Q: What does DFT-PBEsol give for interstitial O at the asymmetric 31° grain boundary (-5 -3 4)/(-3 2 1) in θ-CuAl2 (site ranked 29 of 88 from the most stable by a learned potential, 0.91 solute atoms per nm²) (remark: not checked against measurements)?
A: The segregation energy from its most stable site in bulk CuAl2 (negative if bound) is 0.77 eV.